First-principles data

α-cristobalite SiO2(101) with 4.9 single Si-OH groups per nm², reaction O-Cu(dmap)* + H2O → O-Cu(OH)* + Hdmap (co-reactant's ligand exchange; following O-H* + Cu(dmap)2 → O-Cu(dmap)* + Hdmap; the grafted Cu is bonded to one O and one OH of the surface; dmap = 1-dimethylamino-2-propoxo), 1.63 nm² supercell by transition-state theory on HSE06-D3(BJ)//r2SCAN+rVV10 with a ωB97M-V cluster correction (remark: r2SCAN+rVV10 missed its lab check on barriers; the products lie above the transition state; the reference surface relaxed to a lower form) => log10(k/s⁻¹) from the adsorbed state at 300 °C 4.6, log10(k/s⁻¹) from the adsorbed state at 400 °C 5.9